Q: What does TM give for B₄PAsSb₂ (I4̄2m)?
A: The volume is 15 Å³/atom.